Calculated properties

BePb26S27 (Imm2)
functional: HSE06
computed energy gap: 0.95 eV

F30LiNaTa4Zn4 (P2/c)
functional: HSE06
computed energy gap: 6.73 eV